Calculated properties

Calculations on a C vacancy near the SiO₂ interface on both polar faces of 4H-SiC (model 3) (SiO₂ on C-face 4H-SiC(0001̄), interface 2, 3.2 Å deep in the 4H-SiC, site with 4 Si neighbours) with r²SCAN (remark: one site in one model; includes a wider rearrangement of the stack; involves a charge that breaks a bond of the interface's own; the same calculation in HSE06 missed its lab check) yield a trap energy ET − EV for the +2/0 transition, with EV of 4H-SiC of 0.89 eV.